Nb₃Mo₃AgAl in Pmm2 was studied in TM, where its DOS near EF (about ±0.2 eV) equals 1.127 states/eV per atom. Within vdW-DF-C09, PdGeS₄ in P2/m is found to have a lowest optical-branch frequency at the BZ center (negative for an imaginary mode) of 118.4 cm⁻¹.